DFT results

Si(110), with one H on each top Si atom, etch step (*Si)(*SiH)2SiF + H2O(g) → (*SiH)2SiF(OH) + *SiH (H2O breaking the Si-Si back bond), 1.25 nm² cell by r2SCAN+rVV10 (remark: so low a frequency is only rough) -> lower bound on the imaginary frequency of the transition state 173 1/cm
amorphous SiO2 with 1.4 free OH per nm², etch step (*O)3SiF + HF(g) + HF(g) → (*O)2SiF2 + *OH + HF(g) (HF breaking the Si-O back bond, with a second HF as the proton's relay), at the Si that starts bonded to F at 1.58, O at 1.63, O at 1.63 and O at 1.65 Å, whose 1.65 Å bond breaks, 1.45 nm² cell by r2SCAN+rVV10 (remark: one patch of a glass that a learned potential made; one site of one small amorphous model; other bonds change too; the surface is metastable, as it has a lower form) -> lower bound on the imaginary frequency of the transition state 608 1/cm
Si0.5Ge0.5(100)-2×1 capped with one H per dimer atom, etch step (*Ge)(*GeH)(*Si)SiH + HF(g) + HF(g) → (*Ge)(*GeH)(*Si)SiF + HF(g) + H2(g) (HF replacing H, with a second HF as the proton's relay), initial first coordination shell of one Si: H, Si, Ge and Ge at 1.49, 2.36, 2.40 and 2.45 Å respectively, in-plane cell area 1.22 nm² by r2SCAN+rVV10 (remark: one random arrangement of the alloy) -> lower bound on the imaginary frequency of the transition state 952 1/cm
clean W(110) surface, reaction C5H7O2* + NH3 → Hacac + NH2* at a full inhibitor layer of acetylacetone (enol) (bound by Hacac → C5H7O2* + ½ H2; 2.7 per nm²), simulation cell cross-section 1.48 nm² by r2SCAN+rVV10 -> lower bound on the imaginary frequency of the transition state 1111 1/cm, ZPE contribution to the energy of the transition state measured from the separated reactants 0.00 eV
OH-covered a-InGaZnO4 with 6.9 OH sites per nm², reaction O-H* + SiHCl3 → O-SiHCl2* + HCl (first ligand exchange), slab area 1.16 nm² per cell by r2SCAN+rVV10 (remark: one patch of a glass that a learned potential made; so low a frequency is only rough) -> lower bound on the imaginary frequency of the transition state 109 1/cm
amorphous Al2O3 with 7.2 OH per nm², reaction C2H5* + H2 → C2H6 + H* at a full inhibitor layer of iodoethane (bound by EtI + H* → C2H5* + HI; 4.5 per nm²), 1.11 nm² cell by r2SCAN+rVV10 (remark: one patch of a glass that a learned potential made; the slab has a lower form) -> lower bound on the imaginary frequency of the transition state 943 1/cm
hydroxylated HfO2(-111) in the monoclinic phase, with terminal OH at 2.3 per nm², bridging OH at 2.3 per nm² and H2O at 2.3 per nm², etch step *Hf + *OH + HF(g) + HF(g) → *Hf-F + HF(g) + H2O(g) (HF turning OH into H2O, with a second HF as the proton's relay), 1.31 nm^2 surface supercell by r2SCAN+rVV10 (remark: the saddle covers only a later part of the step) -> lower bound on the imaginary frequency of the transition state 133 1/cm
β-Si3N4(0001) with 6.0 F and 6.0 NH per nm², etch step (*N)2(*NH)SiF + CHF3(g) → (*N)2SiF2···*NH(CHF2) (CHF3 adding across the Si-N back bond (to *NH)), 1.50 nm² cell by r2SCAN+rVV10 (remark: so low a frequency is only rough) -> lower bound on the imaginary frequency of the transition state 135 1/cm
monolayer h-BN, reaction HfCl4 → HfCl3* + Cl* (dissociative adsorption), 1.35 nm² cell by r2SCAN+rVV10 (remark: the saddle may be that of another motion; so low a frequency is only rough) -> lower bound on the imaginary frequency of the transition state 26 1/cm
(2×1)-reconstructed Ge(100) surface with each dimer atom capped by a single H, etch step (*Ge)2(*GeH)GeH + HF(g) + NH3(g) → (*Ge)2(*GeH)GeF + H2(g) + NH3(g) (HF replacing H, with NH3 as the proton's relay), supercell cross-section 1.28 nm² by r2SCAN+rVV10 -> lower bound on the imaginary frequency of the transition state 660 1/cm
OH-functionalized (0001) surface of 4H-SiC (one Si–OH bond per top Si atom), etch step (*C)3Si(OH) + HCl(g) → (*C)3SiCl + H2O(g) (HCl replacing OH), supercell cross-section 0.98 nm² by r2SCAN+rVV10 (remark: on the hexagonally stacked one of this polytype's two terraces; the saddle may be that of another motion; so low a frequency is only rough) -> lower bound on the imaginary frequency of the transition state 93 1/cm
amorphous Si2N2O with surface coverages of 1.7 nm⁻² for NH2, 3.4 nm⁻² for OH and 3.4 nm⁻² for NH, reaction N-H* + SnCl4 → N-SnCl3* + HCl, simulation cell cross-section 1.18 nm² by r2SCAN+rVV10 (remark: one patch of a glass that a learned potential made; the slab has a lower form) -> lower bound on the imaginary frequency of the transition state 952 1/cm, ZPE contribution to the energy of the transition state measured from the separated reactants -0.03 eV
amorphous Ta2O5 with 4.7 OH per nm², reaction O-Hf(C5H5)(NMe2)2* + H2O → O-Hf(C5H5)(NMe2)(OH)* + HNMe2 (co-reactant's ligand exchange; following O-H* + HfCp(NMe2)3 → O-Hf(C5H5)(NMe2)2* + HNMe2; the grafted Hf is bonded to one O of the surface), 1.27 nm² cell by r2SCAN+rVV10 (remark: one patch of a glass that a learned potential made) -> lower bound on the imaginary frequency of the transition state 484 1/cm
amorphous TiO2 with 4.1 OH per 100 Å² of surface, reaction C2H3O2* + H2O → AcOH + OH* at a full inhibitor layer of acetic acid (bound by AcOH + OH* → C2H3O2* + H2O; 4.1 per nm²), simulation cell cross-section 1.46 nm² by r2SCAN+rVV10 (remark: one patch of a glass that a learned potential made) -> lower bound on the imaginary frequency of the transition state 162 1/cm, ZPE contribution to the energy of the transition state measured from the separated reactants 0.02 eV